formula	system	functional	remark	result
H/Si(110) (H-capped everywhere but the reacting site)	band of the Si-H stretch of SiH bonded to Ge and two Si (one mode per cell) beside the reacting site before the step PH3(g) → PH2* + H* (at two bonded surface atoms (bare Ge and bare Ge)), cell covering 1.3 square nanometres	r2SCAN+rVV10	not checked against measurements	IR intensity per cell with the field normal to the surface 5.1 km/mol
SiO2(101) (α-cristobalite, 4.9 single silanols/nm²)	band of the symmetric N-C stretch of CH3 bonded to N (mixed with the N-N stretch of NH bonded to Hf and N; one mode per cell) at the reacting site after the step O-HfCl3* + Me2NNH2 → O-HfCl2(NHNMe2)* + HCl (earlier: HfCl4 binds at O-H and loses Cl as HCl), cell covering 1.6 square nanometres	PBEsol	not checked against measurements; the product may have lower forms; rough, from few k-points	in-plane IR intensity per cell (x + y) 140 km/mol
β-Si3N4(0001) covered with NH2 (6.0 nm⁻²) and NH (6.0 nm⁻²)	band of the wag of NH2 bonded to Hf and Si (the 2nd highest in wavenumber of 3 such; one mode per cell) at the reacting site before the step N-H* + N-HfCl3* → (N)2HfCl2* + HCl (earlier: HfCl4 binds at N-H and loses Cl as HCl), cell covering 1.5 square nanometres	r2SCAN+rVV10	not checked against measurements	IR intensity per cell with the field normal to the surface 37 km/mol
amorphous InGaZnO4 surface with 6.9 OH groups per nm²	band of the rock of SiH3 bonded to O (mixed with the skeletal bend at SiH3 bonded to O; 2 modes per cell) at the reacting site after the step O-H* + SiH3(NiPr2) → O-SiH3* + HNiPr2, cell covering 1.2 square nanometres	PBEsol	not checked against measurements; one small patch, and a learned potential made the glass; the product may have lower forms	IR intensity per cell with the field normal to the surface 27 km/mol